PbFe₃Te₂ (P6₃/mmc) by rVV10 -> formation energy 0.26 eV per atom
Si₂Te₅ (C2/m) by LAK (remark: doubtful: it includes the strain energy of another functional's geometry) -> formation energy 0.18 eV per atom
AlCu₂Pt (P4/mmm) by LAK (remark: doubtful: it includes the strain energy of another functional's geometry) -> formation energy -0.48 eV per atom
Hf₂AlRbO₆ (P4/mmm) by r2SCAN meta-GGA -> formation energy -3.21 eV per atom
Cd3Y3AgCuZn (P-6) by r2SCAN meta-GGA -> formation energy -0.38 eV per atom
Au4Ag2Bi3 (C2/m) by HSE06 hybrid DFT -> formation energy 0.07 eV per atom
Ca3HfTiO7 (I4mm) by SevenNet-l3i5 (machine-learned potential) -> formation energy -3.12 eV per atom
RbCuC2 (P4/mmm) by PET-MAD-S 1.6+D3(BJ) (machine-learned potential) -> formation energy 0.24 eV per atom
Li₃Ge (Fm3̄m) by DFT-LDA -> formation energy -0.37 eV per atom
TiAg₂Ba₂Se₄S (Cm) by GGA-PBEsol -> formation energy -1.18 eV per atom
NiHf₃ (Cmcm) by PET-OMat-S (machine-learned potential) -> formation energy -0.25 eV per atom
ZnSr₂NSb (P2₁/m) by SevenNet-0 (machine-learned potential) -> formation energy -0.76 eV per atom